DFT-r2SCAN gives calcium superoxide (Ca(O2)2) in #140 a computed Eg (direct) of 0.74 eV.

DFT-r2SCAN gives the (110) surface of TiNbC2 in P4/mmm a work function Φ of 3.83 eV.

DFT-r2SCAN gives potassium cyanide (KCN) in #38 a theoretical density of 1.84 g cm⁻³ and a cohesive energy per atom of 4.76 eV atom⁻¹. In the lab, KCN (cubic, Fm-3m) shows a density of 1.52 g/cm³.

r2SCAN+rVV10 gives HgCsClF2 in #123 a cell volume per atom of 22.4 A^3/atom.

r2SCAN+rVV10 predicts that TaRbBr6 in #148 has a net magnetization of 0.00 Bohr magnetons per atom.

r2SCAN+rVV10 predicts that TiKS2 in #166 has a formation energy of -1.62 eV atom⁻¹.

DFT-r2SCAN predicts that L12 TiCo3 in Pm-3m has a formation energy of -0.16 eV atom⁻¹.

DFT-PBE predicts that YCu3O4 in Pm-3n has a theoretical density of 6.33 g cm⁻³, a cohesive energy per atom of 4.82 eV atom⁻¹ and a DOS at the Fermi level of 0.46 per eV per atom.

a study of an altermagnet's splitting in HSE06 (with r2SCAN+U's k-mesh correction) predicts that LiFeCl4 in Fdd2 (remark: from a coarse k-mesh) has an average altermagnetic spin splitting (HSE06) of 0.039 eV.

HSE06 with spin-orbit coupling gives Zn2BiKTe4 in #164 a computed energy gap of 1.00 eV.

r2SCAN+U predicts that FeCoBi2O6 in #26 has a theoretical density of 7.83 g cm⁻³ and an energy above the lowest-energy combination of other phases of 28 meV/atom.

r2SCAN+U+rVV10 gives MnLiBr3 in #182 a max. AM spin splitting of 0.31 eV, an average altermagnetic spin splitting of 0.038 eV and an energy of the lowest non-altermagnetic order relative to the lowest altermagnetic order of 6.4 meV per magnetic atom.